Task: estimate the HSE06-D3(BJ)//r2SCAN+rVV10 result for tris(acetylacetonato)iridium adsorbed on amorphous Si3N4 with 4.3 NH2 and 4.3 NH per nm² (2.33 nm² cell) (remark: not checked against measurements; one patch of a glass that a learned potential made; the slab has a lower form).
Answer: energy of molecular adsorption, with negative values meaning bound -1.24 eV

Q: What does r2SCAN+rVV10 give for the reaction O-[C3H9Si]* + Mn(EtCp)2 → O-Mn(EtCp)* + [C3H9Si]EtCp (Mn(EtCp)2 = bis(ethylcyclopentadienyl)manganese) at a full inhibitor layer of (dimethylamino)trimethylsilane (bound by SiMe3(NMe2) + H* → SiC3H9* + C2H7N; 0.7 per nm²) on methylated amorphous SiO2 (a model of SiOCH), with 2.8 Si-CH3 and 1.4 OH per nm² (1.45 nm² cell) (remark: a spectator ligand has slipped on or left its metal; an unconfirmed saddle; one patch of a glass that a learned potential made; the slab may have a lower form)?
A: The atoms-in-molecules (AIM) charge of the reacting C atom at the transition state is -0.38 e.

Q: What does transition-state theory on rev-vdW-DF2//r2SCAN+rVV10 give for H2 adsorbed on amorphous HfO$_{2}$ surface of 6.7 OH/nm² carrying the O-MoOF$_{3}$* product of the MoOF$_{4}$ step O-H* + MoOF$_{4}$ → O-MoOF$_{3}$* + HF (1.19 nm² supercell, gas pressure 10 Pa) (remark: not checked against measurements; one patch of a glass that a learned potential made; the precursor's own reaction is doubtful)?
A: The log10(equilibrium coverage) of the molecularly adsorbed species at 250 °C, as a fraction of sites and with reactions neglected is -7.9.

Q: What does optB88-vdW//r2SCAN+rVV10 give for the reaction Mo(C6H6)2 → Mo(C6H6)* + C6H6* on clean (111) facet of Cu (0.88 nm² of surface per supercell) (remark: r2SCAN+rVV10 missed its lab check on barriers; a lower path may exist; a structure isn't fully relaxed; crowded by its periodic images)?
A: The E$_{TS}$ relative to the separated reactants is 0.79 eV.

Q: What does transition-state theory on optB88-vdW//r2SCAN+rVV10 give for the reaction Si-H* + MoO2Cl2 → Si-(MoO2Cl2·H)* on H-terminated Si$_{0.5}$Ge$_{0.5}$(100)-(2×1) (one H per dimer atom) (1.22 nm² supercell, gas pressure 10 Pa) (remark: r2SCAN+rVV10 missed its lab check on sticking probabilities; one random arrangement of the alloy; the product can fall back, so it assumes a further step that takes 1 s; with estimated vibrations)?
A: The log10 of the net rate per site in s⁻¹ at 150 °C, for this reaction in the absence of competing ones is -5.8, the log10 of the net rate per site in s⁻¹ at 250 °C, for this reaction in the absence of competing ones is -7.3, the log10 of the net rate per site in s⁻¹ at 350 °C, for this reaction in the absence of competing ones is -8.3 and the log10 of the net rate per site in s⁻¹ at 450 °C, for this reaction in the absence of competing ones is -9.0.

Q: What does r2SCAN+rVV10 give for the reaction Rh(acac)3 → C15H20O6Rh* + H* (by C-H scission; Rh(acac)3 = tris(acetylacetonato)rhodium) on bare Ru(0001) (1.57 nm² cell) (remark: not checked against measurements)?
A: The E(adsorbed products) − E(separated reactants), with the surface annealed is -4.27 eV.

Q: What does r2SCAN+rVV10 give for the reaction [C4H7O]* + Hf(NMe2)4 → NMe2* + [C4H7O]Hf(NMe2)3* (Hf(NMe2)4 = tetrakis(dimethylamido)hafnium) at a full inhibitor layer of butanal (bound by butanal → C4H7O* + ½ H2; 6.1 per nm²), less one molecule per cell, on clean (0001) facet of Co (1.47 nm² of surface per supercell) (remark: not checked against measurements; from a constrained structure, not a true saddle; the reference layer relaxed to a lower form)?
A: The E$_{TS}$ relative to the separated reactants is 3.25 eV and the activation energy from the adsorbed state is 3.81 eV.

Q: What does r2SCAN+rVV10 give for H2O adsorbed on a full inhibitor layer of (dimethylamino)dimethyl(octyl)silane (bound by SiMe2(nOct)(NMe2) → SiC11H26N* + CH3*; 1.3 per nm²) on clean (110) facet of W (1.48 nm² of surface per supercell)?
A: The shortest distance from the molecule's O to the surface's W is 2.47 Å, the largest O-H bond stretch on adsorption is 4 % and the net Bader charge of the adsorbed molecule is -0.10 e.

Q: What does RPBE//r2SCAN+rVV10 give for the reaction Ru(EtCp)(NC4H4) → C11H12NRu* + H* (by C-H scission, with the H going to the surface's N; Ru(EtCp)(NC4H4) = (ethylcyclopentadienyl)(pyrrolyl)ruthenium) on bare TiN(100) (1.16 nm² cell) (remark: not checked against measurements)?
A: The energy of the adsorbed products relative to the separated reactants is 1.31 eV.

Q: What does transition-state theory on rev-vdW-DF2//r2SCAN+rVV10 give for bis(ethylcyclopentadienyl)ruthenium adsorbed on a full inhibitor layer of butanethiol (bound by BuSH + OH* → C4H9S* + H2O; 5.8 per nm²), less one molecule per cell, on hydroxylated hexagonal La2O3(0001), with 10.0 OH per nm² (1.20 nm² cell, gas at 10 Pa) (remark: not checked against measurements; the slab has a lower form; the surface has many forms, and lower ones may exist; with estimated vibrations)?
A: The log10(equilibrium coverage) of the molecularly adsorbed species at 250 °C, as a fraction of sites and with reactions neglected is -8.2.

Task: estimate the transition-state theory on HSE06-D3(BJ)//r2SCAN+rVV10 result for dicarbonyl(methylcyclopentadienyl)(nitrosyl)molybdenum adsorbed on model native oxide of W: a-WO$_{3}$, 4.1 OH nm⁻² (1.46 nm² of surface per supercell) (remark: not checked against measurements; one patch of a glass that a learned potential made).
Answer: Arrhenius activation energy for molecular desorption (250 °C) 0.64 eV, log10 of the rate constant for non-dissociative desorption in s⁻¹ at 150 °C 10.3, log10 of the rate constant for non-dissociative desorption in s⁻¹ at 250 °C 11.8 and log10 of the rate constant for non-dissociative desorption in s⁻¹ at 350 °C 12.8

Task: estimate the transition-state theory on r2SCAN+rVV10 result for MoCl5 adsorbed on a full inhibitor layer of trimethoxy(phenyl)silane (bound by SiPh(OMe)3 + H* → SiC8H11O2* + CH4O; 1.8 per nm²), less one molecule per cell, on amorphous Al$_{2}$O$_{3}$ with 7.2×10¹⁴ OH/cm² (1.11 nm² supercell, gas pressure 10 Pa) (remark: not checked against measurements; one patch of a glass that a learned potential made; the slab has a lower form; with estimated vibrations).
Answer: log10(equilibrium coverage) of the molecularly adsorbed species at 400 °C, as a fraction of sites and with reactions neglected -1.7

Q: What does transition-state theory on optB88-vdW//r2SCAN+rVV10 give for the reaction [C6H5N]H* + Hf(NMe2)4 → [C6H5N]Hf(NMe2)3* + HNMe2 (Hf(NMe2)4 = tetrakis(dimethylamido)hafnium) at a full inhibitor layer of aniline (bound by aniline → C6H6N* + H*; 2.7 per nm²) on pristine NiSi(010) in the Pnma setting, where b is the smallest lattice parameter (1.13 nm² supercell, gas pressure 10 Pa) (remark: not checked against measurements; other bonds change too; the slab has a lower form; with estimated vibrations)?
A: The −k$_{B}$ d ln k$_{des}$/d(1/T) of the gaseous product at 250 °C is 0.77 eV and the base-10 logarithm of the product desorption rate constant in s⁻¹ at 250 °C is 11.0.

Task: estimate the rev-vdW-DF2//r2SCAN+rVV10 result for the reaction Ru(dmbd)(CO)3 → C9H9O3Ru* + H* (by C-H scission, with the H going to the surface's N; Ru(dmbd)(CO)3 = tricarbonyl(2,3-dimethylbutadiene)ruthenium) on clean c-TaN(100), distorted (1.54 nm² of surface per supercell) (remark: not checked against measurements; a structure isn't fully relaxed; its electronic state is in doubt; the ideal slab's distortion is peculiar to this cell).
Answer: energy of the adsorbed products relative to the separated reactants -1.95 eV

Task: estimate the transition-state theory on r2SCAN+rVV10 result for the reaction Ru(cymene)(chd·H)* + H2 → RuH(cymene)(chd·H)* + H* (with that H on an atom that held the fragment) on hydroxylated monoclinic ZrO2(-111), with 4.5 bridging OH per nm², carrying the product of O-H* + Ru(cymene)(chd) → O-Ru(cymene)(chd·H)* (1.33 nm² supercell, gas pressure 10 Pa) (remark: not checked against measurements; a lower path may exist; with estimated vibrations).
Answer: Arrhenius activation energy referenced to the adsorbed state at 250 °C 0.72 eV, log10 of the pre-exponential factor for the reaction from the adsorbed state in s⁻¹ at 250 °C 12.6, log10 of the first-order rate constant for reaction of the adsorbed species, in s⁻¹, at 250 °C 5.7, log10 k$_{r}$ (reverse reaction, k$_{r}$ in s⁻¹) at 250 °C 6.7 and log10 of the one-way (forward) rate per site in s⁻¹ at 250 °C, with no reverse reaction -3.0

Q: What does r2SCAN+rVV10 give for the reaction Si-H* + Hf(MeCp)2Me(OMe) → Si-Me* + HfH(MeCp)2(OMe) (Hf(MeCp)2Me(OMe) = methoxo(methyl)bis(methylcyclopentadienyl)hafnium) on H–Si(110) (every top-layer Si singly H-terminated) (1.25 nm² of surface per supercell) (remark: not checked against measurements)?
A: The energy of the adsorbed products relative to the separated reactants is -0.87 eV, the ΔE$_{rxn}$ (separated reactants → separated products) is -0.19 eV and the E$_{des}$ of the gaseous product is 0.67 eV.

Task: estimate the transition-state theory on optB88-vdW//r2SCAN+rVV10 result for trimethylaluminium adsorbed on amorphous-like RuO$_{2}$ layer on Ru(0001) with 3.8 surface OH per nm² (modelling Ru's native oxide) (1.57 nm² supercell, gas pressure 10 Pa) (remark: not checked against measurements; a lower, reacted state exists; includes a change of the surface's moments; includes a rearrangement of the surface; its electronic state is in doubt; one patch of a glass that a learned potential made).
Answer: log10(equilibrium coverage) of the molecularly adsorbed species at 250 °C, as a fraction of sites and with reactions neglected 0.0

Task: estimate the transition-state theory on rev-vdW-DF2//r2SCAN+rVV10 result for the reaction Mo(CO)6 → Mo(CO)5* + CO on GaN(0001) with θ(OH) = 0.75 and θ(H$_{2}$O) = 0.25 per top-layer Ga atom (1.05 nm² supercell, gas pressure 10 Pa) (remark: this method missed its lab check on sticking probabilities; the polar slab has an unscreened field; the slab has a lower form).
Answer: log10 of the net rate per site in s⁻¹ at 150 °C, for this reaction in the absence of competing ones -14.1, log10 of the net rate per site in s⁻¹ at 250 °C, for this reaction in the absence of competing ones -11.4, log10 of the net rate per site in s⁻¹ at 350 °C, for this reaction in the absence of competing ones -9.5 and log10 of the net rate per site in s⁻¹ at 450 °C, for this reaction in the absence of competing ones -8.2

Task: estimate the transition-state theory on rev-vdW-DF2//r2SCAN+rVV10 result for the reaction O-H* + Ru(EtCp)2 → O-Ru(EtCp)* + EtCpH (Ru(EtCp)2 = bis(ethylcyclopentadienyl)ruthenium) at a full inhibitor layer of acetic acid (bound by AcOH + OH* → C2H3O2* + H2O; 4.1 per nm²), less one molecule per cell, on native oxide of molybdenum, modeled as amorphous MoO$_{3}$ with 4.1 OH per nm² (1.46 nm² supercell, gas pressure 10 Pa) (remark: not checked against measurements; one patch of a glass that a learned potential made; the reference layer relaxed to a lower form; with estimated vibrations).
Answer: −k$_{B}$ d ln k$_{des}$/d(1/T) of the gaseous product at 250 °C 1.40 eV and base-10 logarithm of the product desorption rate constant in s⁻¹ at 250 °C 5.2

Task: estimate the transition-state theory on HSE06-D3(BJ)//r2SCAN+rVV10 result for the reaction MoO2Cl2 → MoO2Cl* + Cl* at a full inhibitor layer of aniline (bound by aniline + OH* → C6H6N* + H2O; 4.9 per nm²), less one molecule per cell, on ZnO(0001) (wurtzite, hydroxylated, bridging OH 5.6/nm²) (1.44 nm² supercell, gas pressure 10 Pa) (remark: not checked against measurements; from a constrained structure, not a true saddle; in the adsorbed product the ligand only bridges to the surface; other bonds change too; the polar slab has an unscreened field; the product can fall back, so it assumes a further step that takes 1 s; the top may be a constrained point on the way into the layer; the top of the way in, as none of the reaction's own was located; with estimated vibrations).
Answer: log10 of the net rate per site in s⁻¹ at 250 °C, for this reaction in the absence of competing ones -0.8, log10 of the net rate per site in s⁻¹ at 400 °C, for this reaction in the absence of competing ones -2.7 and log10 of the net rate per site in s⁻¹ at 550 °C, for this reaction in the absence of competing ones -4.7

Task: estimate the transition-state theory on optB88-vdW//r2SCAN+rVV10 result for the reaction MoF6 → MoF4* + F* + F* at a full inhibitor layer of pyridine (bound by pyridine → C5H4N* + ½ H2; 4.6 per nm²), less one molecule per cell, on clean (110) facet of Mo (1.54 nm² supercell, gas pressure 10 Pa) (remark: not checked against measurements; an unconfirmed saddle; the inhibitors move aside, over an unknown barrier; with estimated vibrations).
Answer: log10 k$_{r}$ (reverse reaction, k$_{r}$ in s⁻¹) at 400 °C 7.8 and log10 of the one-way (forward) rate per site in s⁻¹ at 400 °C, with no reverse reaction 4.1

Q: What does transition-state theory on rev-vdW-DF2//r2SCAN+rVV10 give for HfCl4 adsorbed on Ge(100) (2×1) reconstructed surface with every dimer atom capped by one H (1.28 nm² supercell, gas pressure 10 Pa) (remark: not checked against measurements)?
A: The log10(equilibrium coverage) of the molecularly adsorbed species at 250 °C, as a fraction of sites and with reactions neglected is -8.7.

Q: What does transition-state theory on r2SCAN+rVV10 give for TiCl4 adsorbed on a full inhibitor layer of acetylacetone (enol) (bound by Hacac + OH* → C5H7O2* + H2O; 2.0 per nm²) on amorphous TiO2 with 4.1 OH per nm² (1.46 nm² cell) (remark: not checked against measurements; one patch of a glass that a learned potential made; with estimated vibrations)?
A: The Arrhenius activation energy for molecular desorption (250 °C) is 1.18 eV, the log₁₀ of the Arrhenius prefactor for desorption of the intact molecule, in s⁻¹, at 250 °C is 17.6, the log10 of the rate constant for non-dissociative desorption in s⁻¹ at 150 °C is 3.5, the log10 of the rate constant for non-dissociative desorption in s⁻¹ at 250 °C is 6.2 and the log10 of the rate constant for non-dissociative desorption in s⁻¹ at 350 °C is 8.0.